{"compound": "F⁻-assisted H₂O₂ oxidation of the Si–H bond in Si(SiH₃)(OH)₂-H in water (Si cluster model)", "system": "3 additional explicit water molecules, 1 M preassociated etchant, stepwise oxidation", "method": "LC-ωPBE-D3(BJ)/SMD//B3LYP-D4", "remark": "this method missed its lab check; the change with temperature is unreliable", "base-10 logarithm of the per-bond Eyring rate in s⁻¹ at 80 °C and a pre-associated etchant concentration of 1 mol L⁻¹": -7.0}
{"compound": "aqueous cleavage of the Si-H bond of SiH2(CH3)-H (a cluster model of hydrogen-rich SiC or SiCO) by F⁻", "system": "with 3 extra explicit water molecules and 1 M etchant, via an associative route", "method": "ωB97M-V/C-PCM//B3LYP-D4", "remark": "this method missed its lab check; the change with temperature is unreliable", "log10(k_Eyring/s⁻¹) per bond at 80 °C with 1 mol/L etchant": -4.2}